First-principles data

1. monoclinic RbPtAs (P21/c): r2SCAN mean atomic volume 28.1 A^3/atom